Calculated properties

Compound, Theory, Remark, Result
cubic MgAu (100)/SiC (100) (F4̄3m), r2SCAN+rVV10 with HSE06 band edges, this method failed a lab check: a barrier's change between two metals on one substrate, n-type SBH 0.61 eV; p-type SBH 1.61 eV
Ge (110) contacted by Ta₂B, r2SCAN with HSE06 band edges, this method failed its lab check, n-type SBH 0.49 eV; p-type SBH 0.16 eV
Ti (0001) in contact with PbWO₄ (001) (scheelite structure), r2SCAN+rVV10 with HSE06 band edges, the interface didn't stay intact, n-type SBH 1.08 eV
H-terminated diamond (110) contacted by Zr₂Cu, r2SCAN with HSE06 band edges, this method failed its lab check, n-type SBH 4.60 eV; p-type SBH 0.70 eV
6H-SiC (0001) contacted by VNi₂Ga, r2SCAN with HSE06 band edges, this method failed its lab check, n-type SBH 0.72 eV; p-type SBH 2.19 eV
rutile-type RuO₂ (100)/cubic CdSe (110), r2SCAN+rVV10 with HSE06 band edges, this method failed a lab check: a barrier's change between two metals on one substrate, n-type SBH 0.42 eV; p-type SBH 0.97 eV
AlSb (001) contacted by Gd, r2SCAN with HSE06 band edges, this method failed a lab check: a barrier's change between two contacts on one III–V crystal; this method failed a lab check: a barrier's change between two nitrides or other such compounds on Si or Ge; 4f levels left out, n-type SBH 0.46 eV; p-type SBH 1.11 eV
PdBi₂–ML GeS interface, r2SCAN+rVV10 with HSE06 band edges, "this method failed a lab check: a barrier's change between two contacts, against spectra", n-type SBH 0.839 eV; p-type SBH 1.56 eV
B1 NdTe (100)/rhombohedral BaGeF₆ (101̄0), r2SCAN+rVV10 with HSE06 band edges, this method failed a lab check: a barrier's change between two metals on one substrate; 4f levels left out, n-type SBH 0.42 eV; p-type SBH 8.13 eV
AlGaN₂ (0001̄) contacted by AuSn, r2SCAN with HSE06 band edges, this method failed its lab check, n-type SBH 2.13 eV; p-type SBH 2.06 eV
c-BN (001) contacted by NbAl₃, r2SCAN with HSE06 band edges, this method failed its lab check, n-type SBH 3.31 eV; p-type SBH 2.47 eV
InGaP₂ (001) contacted by NbN, r2SCAN with HSE06 band edges, this method failed a lab check: a barrier's change between two contacts on one III–V crystal; this method failed a lab check: a barrier's change between two nitrides or other such compounds on Si or Ge, n-type SBH 1.04 eV; p-type SBH 0.69 eV